## orthorhombic AgKCsF<sub>5</sub> [Pmmm, orthorhombic], 3 + 3 superlattice
PET-MAD-S 1.6 (machine-learned potential) results
formation energy: -2.15 eV per atom

## rhombohedral Sc<sub>3</sub>C [R-3m, rhombohedral]
RPA@r2SCAN results
remark: doubtful: it includes the strain energy of another functional's geometry
formation energy: -0.33 eV per atom

## hexagonal vanadium monoantimonide [P6/mmm, hexagonal]
RPA@r2SCAN results
formation energy: -0.20 eV per atom

## orthorhombic Sn<sub>2</sub>HgCdSe<sub>2</sub> [Pmma, orthorhombic], 2 + 2 superlattice
DFT (r2SCAN) results
formation energy: -0.23 eV per atom